{"formula": "orthorhombic TiIrRhPt", "sg": "Pmmm", "case": "+3% strain along the [100] axis, no transverse cell relaxation", "xc": "PET-OMAD-S (machine-learned potential)", "lowest optical phonon at the zone centre (negative if imaginary) [cm⁻¹]": 119.5}
{"formula": "hexagonal Ta2NbN3", "sg": "P-62c", "xc": "DFT-r2SCAN", "lowest optical phonon at the zone centre (negative if imaginary) [cm⁻¹]": 152.6}